DFT results

| Crystal | Symmetry | Case | Theory | Remark | Work function Φ [eV] |
|---|---|---|---|---|---|
| NbW₂S₆ | Cm, #8 | 2D slab, N = 2 layers | LDA | - | 6.04 |
| HfTaSe₄ | P2/m, #10 | 2D slab, N = 4 layers | PBEsol | - | 4.91 |
| WCrSi4 | C2/m | (100) surface, 11.5 Å film | PBEsol | doubtful | 4.39 |
| ordered TiSi₀.₅Ge₀.₅ | P-6m2, #187 | (11-20) face, 5.2 Å thick layer | LDA | - | 3.80 |
| MgZrN₂ | R-3m, #166 | (11-20) face, 4.8 Å thick layer | PBEsol | - | 3.23 |
| LiLaSb₂ | P4/nmm, #129 | (100) face, 4.3 Å thick layer | vdW-DF-cx | - | 3.69 |
| W5Re2 | C2/m | (110) surface, 4.3 Å film | PBEsol | - | 4.67 |
| TiNbAlC | P-3m1, #164 | (10-10) face, 10.6 Å thick layer | PBEsol | - | 3.90 |
| CoCu | C2/m, #12 | (100) face, 20.6 Å thick layer | PBE | - | 4.86 |
| LiNiOS | R3m | (11-20) surface, 9.1 Å film | PBE | - | 4.47 |
| ordered Ta₀.₂₅Nb₀.₇₅Ru | - | (010)-cut slab, approximately 12 Å thick, indexed in the ordered unit cell, with W on the outermost Nb sites | WC | - | 4.85 |
| TiPtSi₂ | Pmn2₁, #31 | (100) face, 4.0 Å thick layer | optB88-vdW | - | 4.86 |